Computed values

Al5Pt4Ir in P4/mmm, no. 123 by r2SCAN meta-GGA -> incompressibility 212 GPa
SrAgAs in P-6m2 by DFT (PBEsol) -> incompressibility 56 GPa